## hydroxylated monoclinic HfO2(001), with 7.6 bridging OH per nm², then modified (OH replaced by F: 5.7 per nm²), recoil ejection of Hf from the surface, kick along the outward normal to the Hf atom, which has 4 Hf-O and 2 Hf-F bonds to the surface and lies 1.16 Å below the highest atom, 1.06 nm² cell at 0 K, one trajectory after a recoil of 21.52 eV, the departing fragment being the kicked atoms with any ligands that hung on them, less any that have broken away
r²SCAN molecular dynamics results
remark: may be off, as the trajectory didn't conserve energy well
kinetic energy of the departing fragment along the normal (at 281.5 fs): 2.58 eV
kinetic energy of the departing fragment along the normal (at 310 fs): 3.93 eV
kinetic energy of the departing fragment along the normal (at 334 fs): 4.15 eV